Simulation summary

K2Hg2(SO3)Cl4 (space group P21/m) by r²SCAN -> elastic constant (C44) 4.7 GPa, elastic constant (C55) 7.2 GPa, elastic constant (C66) 6.9 GPa, elastic constant (C15) 2.0 GPa, elastic constant (C25) 0.6 GPa, elastic constant (C35) 1.3 GPa
W2O3(PO4)2 (space group P21/m) by r²SCAN -> electron density of states mass 9.6 m_e, effective density of conduction states at 300 K 7.5e+20 per cm³, distance to the next conduction band 0.00 eV, hole mass 7.2 m_e, hole density of states mass 6.3 m_e, effective density of valence states at 300 K 3.9e+20 per cm³
orthorhombic radium copper scandium selenide (RaCuScSe3) (space group Cmcm) by r2SCAN+rVV10 -> energy above hull 0.0 meV/atom, cohesive energy 4.73 eV/atom, density 6.43 g/cm³, formation energy with spin-orbit coupling -1.705 eV/atom
tetragonal LaPd2Al2 intermetallic (space group I4/mmm) by r²SCAN -> field gradient Vzz (La) -2.64 ×10²¹ V/m², field gradient's asymmetry (La) 0.00, quadrupole coupling size (La) 13.2 MHz, highest NQR line (La) 2.82 MHz, field gradient Vzz (Pd) 0.99 ×10²¹ V/m², field gradient's asymmetry (Pd) 0.00
cubic antiperovskite Na3OCl by r²SCAN -> bulk modulus 37 GPa
tetragonal SrAsSe2F (space group P4/nmm) by r2SCAN with spin–orbit coupling -> valence spin splitting 0.00 meV, valence spin splitting coefficient α 0.00 eV Å, conduction spin splitting 0.00 meV, conduction spin splitting coefficient α 0.00 eV Å
C9H10O4 (space group P-1) by r2SCAN+rVV10 -> computed band gap 3.38 eV
monoclinic Na3TeCl7 (space group Cm) by r2SCAN+rVV10 -> distance to the next valence band 0.21 eV
tetragonal Mg4RuGa5 intermetallic (space group I4mm) by r²SCAN -> volume 19.1 Å³ per atom
monoclinic iron tin fluoride (FeSnF6) (space group C2/m) by r2SCAN+U -> mean Bader charge (Fe) 1.67 e, mean Bader charge (Sn) 2.88 e, mean Bader charge (F) -0.76 e
K2MgFeCl6 (space group C2/m) by r2SCAN+U -> net magnetic moment 0.00 μB per atom
cubic molybdenum oxide (MoO2) (space group Fm-3m) by r2SCAN+U -> mean Bader basin volume (Mo) 10.3 Å³, mean Bader basin volume (O) 9.9 Å³
monoclinic AgZn2Al6 intermetallic (space group C2/c) by r²SCAN -> volume 16.3 Å³ per atom
monoclinic Sr4MgAu intermetallic (space group P21/m) by r²SCAN -> net magnetic moment 0.05 μB per atom
monoclinic Cr2Li4Si3O10 (space group C2/c) by r2SCAN+U -> nearest neighbours (Si–O) 1.60 Å, nearest neighbours (Li–O) 1.89 Å, nearest neighbours (Cr–O) 2.04 Å
orthorhombic CaZn5Ga7 intermetallic (space group Imm2) by r²SCAN -> reflectance (450 nm) 83 %, reflectance (550 nm) 81 %, reflectance (633 nm) 82 %, reflectance (650 nm) 82 %